Computed values

At the r²SCAN+rVV10 level, monoclinic potassium calcium tantalum phosphide (K₅CaTaP₄) (#9) shows a mean Bader charge (K) of 0.75 e, a mean Bader charge (Ca) of 1.46 e, a mean Bader charge (Ta) of 1.54 e and a mean Bader charge (P) of -1.69 e.

At the r²SCAN+U level, rhombohedral Ti₃Sn₂V(PO₄)₆ (#146) shows a mean Bader charge (Ti) of 2.41 e, a mean Bader charge (Sn) of 1.55 e, a mean Bader charge (V) of 2.04 e, a mean Bader charge (P) of 3.90 e and a mean Bader charge (O) of -1.49 e.

At the DFT (r2SCAN) level, orthorhombic In-Ga-Sn compound In₃Ga₃Sn₈ (#71) shows a mean Bader charge (In) of 0.18 e, a mean Bader charge (Ga) of -0.06 e and a mean Bader charge (Sn) of -0.04 e.

At the DFT (r2SCAN) level, trigonal silver nickel titanium sulfide (Ag₂NiTi₂S₆) (#162) shows a mean Bader charge (Ag) of 0.53 e, a mean Bader charge (Ni) of 0.87 e, a mean Bader charge (Ti) of 1.86 e and a mean Bader charge (S) of -0.94 e.

At the DFT (r2SCAN) level, tetragonal Ti₄CBi₂ (#139) shows a mean Bader charge (Ti) of 1.24 e, a mean Bader charge (C) of -2.23 e and a mean Bader charge (Bi) of -1.36 e.

At the DFT (r2SCAN) level, tetragonal Zr-Au-Zn compound Zr₃AuZn₂ (#123) shows a mean Bader charge (Zr) of 1.23 e, a mean Bader charge (Au) of -1.52 e and a mean Bader charge (Zn) of -1.08 e.

At the r²SCAN+rVV10 level, monoclinic FrCrP₂S₇ (#5) shows a mean Bader charge (Fr) of 0.86 e, a mean Bader charge (Cr) of 1.42 e, a mean Bader charge (P) of 1.60 e and a mean Bader charge (S) of -0.78 e.

At the DFT (r2SCAN) level, trigonal RhIrAsO₆ (#163) shows a mean Bader charge (Rh) of 1.51 e, a mean Bader charge (Ir) of 1.83 e, a mean Bader charge (As) of 2.77 e and a mean Bader charge (O) of -1.02 e.

At the DFT (r2SCAN) level, orthorhombic Cu-Au-Ga compound CuAu₂Ga₂ (#36) shows a mean Bader charge (Cu) of 0.18 e, a mean Bader charge (Au) of -0.68 e and a mean Bader charge (Ga) of 0.60 e.

At the DFT (r2SCAN) level, trigonal barium titanium iridium oxide (BaTiIrO₆) (#149) shows a mean Bader charge (Ba) of 1.71 e, a mean Bader charge (Ti) of 2.33 e, a mean Bader charge (Ir) of 2.29 e and a mean Bader charge (O) of -1.06 e.

At the DFT (r2SCAN) level, La5CoSn2 (Pbam) shows a mean Bader charge (La) of 1.12 e, a mean Bader charge (Co) of -1.80 e and a mean Bader charge (Sn) of -1.89 e.

At the DFT (r2SCAN) level, monoclinic RbCrIO₆ (#5) shows a mean Bader charge (Rb) of 0.92 e, a mean Bader charge (Cr) of 2.06 e, a mean Bader charge (I) of 3.56 e and a mean Bader charge (O) of -1.09 e.